First-principles data

| Formula | System | Method | Remark | Change in adsorption energy from the clean surface (positive if weaker) [eV] |
|---|---|---|---|---|
| AlH3(N(CH3)3) adsorbed on Ru(0001) precovered with 3.1 Me-amd per nm² | 1.59 nm² cell, Me-amd: N,N'-dimethylacetamidinate | RPBE//rev-vdW-DF2 | the same calculation in rev-vdW-DF2 missed its lab check on clean surfaces; it may split as it lands; the clean surface's cell may differ in width | 3.36 |